{"compound": "monoclinic Y2TaNbO8", "space_group": "C2, monoclinic", "system": "+1.5% uniaxial strain along [010]", "method": "PBE", "computed bandgap energy [eV]": 3.7}
{"compound": "monoclinic In5P3As2", "space_group": "Cm, monoclinic", "system": "-1% uniaxial strain along [001]", "method": "r2SCAN", "cell length a [Å]": 14.03, "length of lattice vector b [Å]": 4.245, "c-axis lattice parameter [Å]": 10.27, "density [g/cm³]": 5.086, "average nearest-neighbour interatomic distance [Å]": 2.568, "minimum first-shell distance around As [Å]": 2.623}
{"compound": "orthorhombic ZrTa3Si4", "space_group": "Pmm2, orthorhombic", "method": "LDA", "remark": "doubtful: it relaxed to a cell whose proportions differ from the given one's by over 8%", "heat of formation [eV/atom]": -0.4}
{"compound": "monoclinic GeSi2P4", "space_group": "P21/m, monoclinic", "system": "-2.4% biaxial strain in the (100) plane", "method": "PBEsol", "E_strain [meV/atom]": 6.455, "half-trace of the in-plane stress tensor (compression negative) [GPa]": -1.594}
{"compound": "orthorhombic AlB7N8", "space_group": "Cmm2, orthorhombic", "system": "-3% uniaxial strain along [001]", "method": "GFN1-xTB (tight binding)", "remark": "doubtful: it relaxed to a cell whose proportions differ from the given one's by over 8%", "electron effective mass m* [m_e]": 1.19}
{"compound": "C", "system": "sheet, +3% uniaxial strain along a shortest lattice vector", "method": "PBE", "E_strain [meV/atom]": 22.39, "σ2D (uniaxial, tensile positive) [N/m]": 9.572}
{"compound": "trigonal TiSnS4", "space_group": "P3m1, trigonal", "system": "-1.5% uniaxial strain along [11-20]", "method": "PBE+D3(BJ)", "computed direct band gap [eV]": 0.466}
{"compound": "Mg5S4Se", "space_group": "I4/mmm", "method": "LDA", "harmonic mean of the directional hole effective masses [m_e]": 0.458, "isotropic shear modulus μ (Hill approximation) [GPa]": 55.62, "Young's modulus (Voigt–Reuss–Hill average) [GPa]": 135.6, "elastic stiffness c11 [GPa]": 153.9, "elastic stiffness c12 [GPa]": 45.33}
{"compound": "hexagonal FePtNi2", "space_group": "P-6m2, hexagonal", "method": "LAK", "DOS near EF (about ±0.2 eV) [states/eV per atom]": 1.105, "⟨vF⟩ [10⁵ m/s]": 3.029, "spin polarization near the Fermi level [%]": -73.18, "maximum spin magnetic moment on a single atom [μB]": 3.059}
{"compound": "Cd4SnSe4Te", "space_group": "R3m", "method": "PET-OMat-S (machine-learned potential)", "V/N [A^3/atom]": 25}
{"compound": "monoclinic BiVSe4", "space_group": "P21/m, monoclinic", "system": "started as P21", "method": "PET-OMat-S (machine-learned potential)", "B0 [GPa]": 5}
{"compound": "trigonal GeCSi2O8", "space_group": "P3, trigonal", "system": "at 5 GPa", "method": "PBE", "electron effective mass m* [m_e]": 0.76}
{"compound": "orthorhombic Ti2HfCN2", "space_group": "Imm2, orthorhombic", "system": "+1% uniaxial strain along [100], other dimensions held", "method": "PET-OMAD-S (machine-learned potential)", "E_strain [meV/atom]": 1.538, "uniaxial stress (tension positive) [GPa]": 4.785}
{"compound": "trigonal LaLuO3", "space_group": "P3m1, trigonal", "system": "+2.25% shear strain between [0001] and [1-100]", "method": "CHGNet 0.3.0 (machine-learned potential)", "E_strain [meV/atom]": 1.267, "tangential stress [GPa]": 1.212}
{"compound": "rhombohedral CuGaF4", "space_group": "R-3m, rhombohedral", "method": "PBE", "cell length a [Å]": 3.677, "c-axis lattice parameter [Å]": 17.59, "density [g/cm³]": 5.062, "average nearest-neighbour interatomic distance [Å]": 2.084}
{"compound": "trigonal Ga2PAs", "space_group": "P3m1, trigonal", "system": "-2% biaxial strain in the (10-10) plane", "method": "GFN1-xTB (tight binding)", "remark": "without LO-TO splitting", "highest phonon wavenumber at q = 0 (without LO–TO splitting) [cm^-1]": 322}